RPBE//rev-vdW-DF2 predicts that BH<sub>3</sub>(ads) → BH<sub>2</sub>(ads) + H(ads) on Ru(0001) at a F precoverage of 11.8 nm⁻² (surface cell area 1.02 nm²) (remark: the barrier may be too high, as the path starts above the reactants' lowest state; any barrier to entering the layer is left out) has an E<sub>TS</sub> relative to the gas-phase reactant of 0.93 eV.
rev-vdW-DF2 predicts that NH<sub>3</sub>* → NH<sub>2</sub>* + H* on Mo(110) already carrying 1.7 × 10¹⁴ C<sub>6</sub>H<sub>6</sub>/cm² (surface cell area 1.75 nm²) (remark: this method missed its lab check on clean surfaces' barriers; any barrier to entering the layer is left out) has an E<sub>TS</sub> relative to the gas-phase reactant of -0.20 eV.